Calculated properties

formula, system, method, QTAIM atomic charge of Zn in the ground state [e], Zn Bader charge variation ΔQ with respect to the perfect lattice [e]
wurtzite zinc oxide, "Na substitutional on Zn next to an O vacancy, charge +1, atom: Zn with 3 O at 1.88 to 1.89 Å, 2.5 Å from the defect", r²SCAN, 1.19, -0.08